Formula  Symmetry  Theory  Ionisation energy [eV]
(0001)-oriented rhombohedral Cu$_2$Ge$_2$Te$_3$ surface  R$\bar{3}$m  DFT (r2SCAN)  4.8